{"compound": "silicon (100)-(2×1) with each dimer atom bonded to one hydrogen, after 6.8 per nm² of the hydrogen is replaced by chlorine", "system": "one impact of a neutral 25 eV Ar atom, perpendicular impact on a slab at 0 K, lateral offsets of 1.95 Å from Cl lying 1.9 Å above the uppermost host atom and 1.23 Å from Si lying 2.5 Å below it, depth positive below that atom", "method": "r²SCAN molecular dynamics", "remark": "one trajectory, not a mean", "kinetic energy of the projectile (at 39.2 fs) [eV]": 19.30, "kinetic energy of the projectile (at 45.9 fs) [eV]": 19.17, "kinetic energy of the projectile (at 66.5 fs) [eV]": 4.94, "kinetic energy of the projectile (at 118.3 fs) [eV]": 0.01, "kinetic energy of the projectile (at 328.3 fs) [eV]": 0.26, "kinetic energy of the projectile (at 487.3 fs) [eV]": 0.33}
{"compound": "reconstructed F-terminated amorphous Al2O3", "system": "one impact of a neutral 35 eV Ar atom, at normal incidence, aiming point 0.1 Å from the highest-lying atom (F), impact line 0.07 Å from F 1.3 Å higher than the top and 0.98 Å from Al at the top, slab temperature 0 K, depths taken below the host's highest atom, negative above it", "method": "r²SCAN molecular dynamics", "remark": "one trajectory, not a mean; a learned potential made the glass", "kinetic energy of the projectile (at 51.5 fs) [eV]": 1.70, "kinetic energy of the projectile (at 75.9 fs) [eV]": 0.96, "kinetic energy of the projectile (at 149.3 fs) [eV]": 0.79, "kinetic energy of the projectile (at 175.1 fs) [eV]": 1.28, "kinetic energy of the projectile (at 199.8 fs) [eV]": 1.27, "kinetic energy of the projectile (at 251.7 fs) [eV]": 1.25}
{"compound": "bare W(110) plus 14.2 O/nm²", "system": "one impact of a neutral 15 eV Ar atom, incident along the normal, aimed at a point 0.1 Å from the middle of the widest gap between the top atoms, on a line that passes 1.47 Å from O 1.2 Å above the top and 1.59 Å from O 1.2 Å above the top, slab at 0 K, depths below the host's highest atom, negative above it", "method": "r²SCAN molecular dynamics", "remark": "one trajectory, not a mean", "kinetic energy of the projectile (at 1.3 fs) [eV]": 15.01, "kinetic energy of the projectile (at 8.9 fs) [eV]": 14.80, "kinetic energy of the projectile (at 16.6 fs) [eV]": 13.35, "kinetic energy of the projectile (at 26.3 fs) [eV]": 7.23, "kinetic energy of the projectile (at 45.3 fs) [eV]": 0.43, "kinetic energy of the projectile (at 47.5 fs) [eV]": 0.56}
{"compound": "amorphous SiO2 with 2.1 OSiMe3 and 2.1 OH per nm²", "system": "one impact of a neutral 25 eV Ar atom, incident along the normal, aimed at a point 0.1 Å from the highest Si atom, on a line that passes 1.55 Å from H 1.8 Å above the top and 1.67 Å from H 1.9 Å above the top, slab at 0 K, depths below the host's highest atom, negative above it", "method": "r²SCAN molecular dynamics", "remark": "the total energy wasn't well conserved; one trajectory, not a mean; a learned potential made the glass", "kinetic energy of the projectile (at 1.2 fs) [eV]": 25.00, "kinetic energy of the projectile (at 7.1 fs) [eV]": 24.86, "kinetic energy of the projectile (at 13 fs) [eV]": 23.97, "kinetic energy of the projectile (at 19 fs) [eV]": 21.21, "kinetic energy of the projectile (at 26.7 fs) [eV]": 13.00, "kinetic energy of the projectile (at 31.1 fs) [eV]": 5.13}